[GW (G₀W₀@r2SCAN)] Ge3Si3N8 (R3, rhombohedral), ε_biax = +1.5% in the (0001) plane: calculated min. direct gap = 4.669 eV
[HSE06] TlSbTe2 (R-3m, rhombohedral), under 3 GPa: calculated min. direct gap = 0.146 eV
[DD-r2SCANH] TeSeO4 (Ima2), -1.5% biaxial strain in the (100) plane: calculated min. direct gap = 4.825 eV
[HSE06] ZrPt4S7Se3 (P3m1, trigonal) (remark: doubtful: the smearing may have much effect on the result): calculated min. direct gap = 1.162 eV
[HSE06] CdBe3S3Te (R3m, rhombohedral): calculated min. direct gap = 2.259 eV
[DD-RSH-CAM] K4NaLiB2P4 (Cm, monoclinic): calculated min. direct gap = 3.293 eV, median optical transition energy = 5.893 eV
[GW (G₀W₀@r2SCAN)] Cd5Hg2STe6 (Cm, monoclinic), ε_biax = +2.4% in the (001) plane: calculated min. direct gap = 0.853 eV
[HSE06] Cs2SnF6 (Fm-3m, cubic): calculated min. direct gap = 8.153 eV
[HSE06] GeZrO3 (R3m, rhombohedral): calculated min. direct gap = 4.755 eV, arithmetic mean of the Voigt and Reuss shear moduli = 44.16 GPa, Young's modulus (Voigt–Reuss–Hill average) = 118.0 GPa, elastic constant C11 = 246.9 GPa, elastic constant C12 = 142.6 GPa, elastic constant C13 = 78.30 GPa
[HSE06] ScIn2YN4 (Pmm2, orthorhombic): calculated min. direct gap = 2.660 eV
[PBEsol] Zn2Sb2O7 (C2/m, monoclinic): calculated min. direct gap = 1.747 eV
[r2SCAN] CdS (P4_2/mnm, tetragonal): calculated min. direct gap = 1.710 eV [observed: CdS (wurtzite, P63mc): band gap 2.41 eV (300 K)]